r²SCAN+rVV10 gives the reaction In-O + H2S → In-SH + H-O of one molecule with one In-O bond in glassy In$_{2}$O$_{3}$ (local geometry of one bond selected for a low transition state: length 2.12 Å, In–O–In angles involving it 93° and 102°, 6 O nearest neighbours at the attacked In, 3 In at the leaving O) (remark: this method missed its lab check on reaction energies; a learned potential made the glass; other bonds change too; the search is unsure in glasses with a metal; the molecule falls apart with no barrier) a reaction free energy ΔG (T = 25 °C, p = 1 bar for each gas) of 1.61 eV, a reaction free energy ΔG (T = 400 °C, p = 1 bar for each gas) of 2.29 eV and a reaction free energy ΔG (T = 900 °C, p = 1 bar for each gas) of 3.17 eV. r²SCAN on r²SCAN+rVV10 geometries predicts that one Ar atom in glassy LaAlO$_{3}$ (at one cell's bottleneck, in a ring of 1 Al, 3 La and 4 O atoms, centred 1.14 Å from the nearest atom of the undisturbed glass, closest contact Ar to O 2.52 Å) (remark: not checked against measurements; a learned potential made the glass; bonds of the glass change) has a permeation barrier (highest point on the lowest-barrier path through the glass, relative to the free gas) of 3.95 eV and an activation energy for diffusion, from the most stable site to the top of the easiest path through the glass of 2.55 eV. r²SCAN ΔSCF on r²SCAN+rVV10 geometries gives an N atom (bonded to H, C and Si; accepting an H bond from O, donating an H bond to O) of intact adsorbed SiH2(NHtBu)2 on amorphous SiO$_{2}$ after drying, with 1.4 free OH/nm² and exposed, strained Si centers (surface concentration Γ = 0.69 nm⁻²) (remark: its lab check passed, but had no case like this; one small patch, and a learned potential made the glass; the surface is metastable, as it has a lower form) a N 1s core-level binding energy (CLBE, from the surface's pre-adsorption vacuum level, aligned to one measured peak) of 404.73 eV. PBEsol predicts that Ni at the Mo/TiN coincidence phase boundary, (110) plane of Mo against the N-terminated (111) plane of TiN (solute coverage 1 atom per 0.98 nm², 14:13 coincidence cell, 0.8° rotation, TiN strained 0.2% and -2.7%) (remark: the same calculation in r2SCAN missed its lab check; an idealized interface, with no sites tried inside the TiN; the fracture surfaces are metastable) has a solute-induced change in the work of separation per solute atom in the Rice-Wang model, solute on the Mo side after fracture (negative = embrittling) of -0.55 eV.